crystal & symmetry & system & theory & remark & lowest Γ-point phonon frequency excluding acoustic modes (imaginary reported as negative) [1/cm] \\
\hline
rhombohedral BrHg2N & R3m & at 4 GPa & PBE+D3(BJ) & - & 11.77 \\
tetragonal CaO2Zn & P-4m2 & - & rigid-ion Morse (force field) & doubtful: it relaxed to a cell whose proportions differ from the given one's by over 8% & 164.9 \\
hexagonal CdTe & P6_3mc & - & Stillinger-Weber (force field) & - & 53.30 \\
monoclinic HI2MgNa & P2/m & - & DFT (PBEsol) & - & 40.37 \\
cubic CoTaW2 & F-43m & - & SevenNet-0 (machine-learned potential) & not the ground state & 90.52 \\
AlB2-type B2Hf & - & -1.5% uniaxial strain along [0001] & DFT (r2SCAN) & - & 456.4 \\
In2SeTe & - & free-standing 2D crystal, +1% uniaxial strain in its plane, at right angles to a shortest lattice vector & DFT (PBEsol) & - & 33.36 \\
Ag2CoBi & Fm-3m & - & MACE-MPA-0 (machine-learned potential) & - & 39.89 \\
B2 AuMg & Pm-3m & -1.5% biaxial strain in the (111) plane & DFT (PBE) & - & 182.5 \\
monoclinic MoS6Te2W3 & Pm & - & PET-OMAD-S+D3(BJ) (machine-learned potential) & - & 26.57 \\
hexagonal Se4SnW & P-6m2 & - & DFT-LDA & - & 25.61 \\
hexagonal Ga3InN4 & P6_3mc & +3.38% shear strain between [1-100] and [0001] & DFT (PBEsol) & - & 100.9 \\
TiPt2Pd & P4mm & on the lattice of TiCo2Pd & EAM (force field) & - & 115.4 \\
trigonal Ba2O9Sn3Sr & P-3m1 & - & MACE-MPA-0 (machine-learned potential) & - & -92.25 \\
cubic HfTa2 & Fd-3m & - & revPBE & - & -25.72 \\
orthorhombic BrCl3Li4 & Cmmm & -1% uniaxial strain along [100] & PET-OMAD-S (machine-learned potential) & - & 90.90 \\
tetragonal C2Ca & I4/mmm & - & DFT (PBEsol) & - & 232.9 \\
MoSe4W & - & free-standing 2D crystal, +2% biaxial strain in its plane & GFN1-xTB (tight binding) & - & 85.04 \\
hexagonal Cd2SSe & P-6m2 & - & DFT (r2SCAN) & - & 57.09 \\
hexagonal Se2Ta & P6_3/mmc & +1.5% biaxial strain in the (0001) plane & optB88-vdW & - & 18.67 \\
tetragonal AlCu & P4/mmm & +2% biaxial strain in the (110) plane, other dimensions held & DFT (r2SCAN) & - & 215.8 \\
rhombohedral BLiTe2 & R3m & - & DFT (PBEsol) & - & 24.87 \\
In6PAs5 & P3m1 & +2.4% biaxial strain in the (0001) plane, other dimensions held & DFT (PBEsol) & - & 28.29 \\
tetragonal AsCNaTi2 & P4mm & on the lattice of NaTi2CP & DFT (PBEsol) & - & 123.7 \\